We ran rev-vdW-DF2 on COOH(ads) on Mo(111) and found that its shortest bond from adsorbate O to surface Mo is 2.14 Å, its shortest bond from adsorbate C to surface Mo is 2.12 Å, its longest O-C bond length within the adsorbate is 1.42 Å and its O-H bond length within the adsorbate is 0.98 Å.
We ran r2SCAN with HSE06 band edges on a substitutional chromium impurity at the silicon site in sinoite (Si$_{2}$ON$_{2}$) (in the growth that favours it most, with chemical potentials relative to the elements of -0.72 eV for Cr and -1.69 eV for Si) (remark: an unsure finite-size correction; not checked against measurements) and found that its formation energy with Fermi level at valence band top (charge -3) is 17.54 eV and its formation energy with Fermi level at valence band top (charge -4) is 23.98 eV.
We ran r2SCAN on a free-standing 0.77 nm thick (100) film of NiSi (Pnma) (12 atomic layers, both faces Si-terminated and cut 0.87 Å above the next Ni layer, with 5.4 N atoms/nm² adsorbed in an ordered layer on the top face) (remark: this method missed its lab check on elements' work functions; partly reconstructed from the ideal cut) and found that its work function (mean of the top and bottom faces) is 4.95 eV.
We ran rev-vdW-DF2 on atomic S on the Al(111) surface (2.0 S atoms/nm², most stable site) (remark: this method missed its lab check on pure metals) and found that its adsorption energy (S taken from gaseous H2S minus H2, negative if exothermic) is -1.87 eV.
We ran PBE0-D3(BJ)//ωB97X-D3(BJ) on gaseous RuCl2Br⁺ (triplet, cation of: bromodichlororuthenium) (remark: the singlet is spin-contaminated, so the true gap is probably about twice this; a ground state's spin is unsure) and found that its electronic energy of the singlet relative to the triplet is 0.36 eV.
When a one-layer-thick CuInP$_{2}$S$_{6}$ sheet with a CuInP$_{2}$S$_{6}$-type crystal structure (at +2% biaxial strain, in a form with the mobile ion in the middle plane, moved towards the other metal, on the polar form's lattice) is calculated with r2SCAN+rVV10 (remark: not checked against measurements), the energy relative to the polar form is 247.91 meV per 10-atom cell.
When a free-standing 1.11 nm thick (100) film of IrSi (Pnma) (12 atomic layers, both faces Si-terminated and cut 1.00 Å above the next Ir layer, 300 K, current along [010]) is calculated with PBEsol + non-self-consistent spin-orbit coupling on rescaled r2SCAN geometries (remark: not checked against measurements), the ballistic conductance per width is 8.01 G₀/nm, the ballistic conductance per cross-sectional area is 0.561 ×10¹⁵ S/m², the ratio to the bulk's ballistic conductance per area is 0.826 and the ratio to the bulk's conductivity (at the same constant relaxation time) is 0.469.
We ran rev-vdW-DF2 on the band of the bend of OH bonded to two Al and Hf (the higher in wavenumber of 2 such; 2 modes per cell) at the reacting site after the step O-HfCl3* + H2O → O-HfCl2(OH)* + HCl (earlier: HfCl4 binds at O-H and loses Cl as HCl) on hydroxylated α-Al$_{2}$O$_{3}$(0001) slab bearing 15.3 bridging OH per square nanometer of surface (1.4 nm² cell) (remark: such values missed their lab check in r2SCAN+rVV10; the product may have lower forms) and found that its harmonic wavenumber (intensity-weighted mean) is 1079 cm-1.
We ran PBEsol on HSE06 geometries on P on O's site in InGaZnO4 (P2/m) (Ga and Zn ordered in rows, charge +2, spin 1/2, on the O site with 2 Ga and 2 Zn at a mean 2.03 Å, about C1 symmetry) (remark: this charge is never the stable one) and found that its net spin on all the Ga atoms is 0.05 electrons, its net spin on all the In atoms is 0.01 electrons, its net spin on all the O atoms is 0.38 electrons, its net spin on all the P atoms is 0.43 electrons and its net spin on all the Zn atoms is 0.13 electrons.
We ran ωB97M-V//ωB97X-D3(BJ) on WO(NH$_{2}$)⁻(g) → WO(g) + NH$_{2}$⁻(g) (remark: not checked against measurements; a ground state's spin is unsure) and found that its dissociation energy at 0 K is 4.51 eV.
We ran r2SCAN+rVV10 on a free-standing rutile (P42/mnm) TiO$_{2}$(100) slab with 2 cation layers (bare) (remark: not checked against measurements; the film left that phase as it relaxed, and what it became depends on the search) and found that its mean bond length of O bound to 2 cations (at the surface) is 1.82 Å, its mean Bader charge of O bound to 2 cations (at the surface) is -1.04 e, its mean bond length of O bound to 3 cations (at the surface) is 2.02 Å and its mean Bader charge of O bound to 3 cations (at the surface) is -1.22 e.
When W$_{2}$OsB$_{2}$ (Pnnm) (r2SCAN structure, axes c < a < b) is calculated with PBEsol + Boltzmann transport with a constant relaxation time (remark: the same calculation in r2SCAN missed its lab check on Hall coefficients for a constant mean free path; the mean Hall coefficient's sign depends on the scattering that is assumed), the ordinary weak-field Hall coefficient at 295 K (negative if electron-like) (field along a) is -0.484 ×10⁻¹⁰ m³/C, the ordinary weak-field Hall coefficient at 295 K (negative if electron-like) (field along b) is -0.539 ×10⁻¹⁰ m³/C, the ordinary weak-field Hall coefficient at 295 K (negative if electron-like) (field along c) is -0.286 ×10⁻¹⁰ m³/C and the ordinary weak-field Hall coefficient at 295 K (negative if electron-like) (averaged over directions) is -0.436 ×10⁻¹⁰ m³/C.
We ran LDA on r2SCAN+rVV10 geometries on an unsupported 4-cation-layer ZrO$_{2}$ (010) slab cleaved from the centrosymmetric orthorhombic Pbcn phase (indexed on a 5.0 × 5.6 × 5.2 Å cell, bare) (remark: not checked against measurements; the Pbcn crystal isn't quite a minimum; it may have no barrier to the lower form; only metastable) and found that its surface energy (mean of both faces) is 2.62 J/m2, its energy relative to the bulk monoclinic (P21/c) phase is 1265.2 meV per cation and its magnitude of the difference between its faces' vacuum levels is 0.01 eV.
We ran HSE06 ΔSCF on a Si atom (bonded to 2 O at 1.59 to 1.62 Å and 2 N at 1.73 Å; bonded to the added O; 3.5 Å into the amorphous Si2N2O from the interface) at a Si dangling bond (backed by two N and one O) with added OH (charge 0; 3.9 Å into the amorphous Si2N2O from the interface) in a stack of Si$_{2}$N$_{2}$O on (001) silicon (remark: atoms' shifts narrowly missed their lab check; one small model of the interface; the frozen core made Si's shifts 12% too large in test molecules; includes this model's interface dipole) and found that its core-level Si 2p binding-energy shift (relative to the mean line inside the Si without the defect) is 2.66 eV.
When an ordered monolayer of the silanetriol C12H28O3Si (O-H* + R-Si(OH)3 → O-Si(OH)2R* + H2O, R = dodecyl) on (101) face of α-cristobalite (SiO$_{2}$) bearing 4.9 single silanol groups per square nanometre (2.45 molecules per nm², 1 per cell) is calculated with rev-vdW-DF2 (remark: not checked against measurements; the silanes aren't cross-linked), the reaction energy per molecule (from the uncoated surface and the gas, negative if favourable) is -1.56 eV and the reaction energy per area (from the uncoated surface and the gas, negative if favourable) is -3.8 eV/nm².
We ran r2SCAN+rVV10 on polar o-ZrO$_{2}$ with 3.12% of the cations replaced by Sr and 1.56% of the O sites left vacant as compensation (stress-free, one quasi-random Zr31SrO63 cell) and found that its volume per cation site is 34.15 Å³ and its mean polar displacement of the anions from their fluorite sites is 0.282 Å.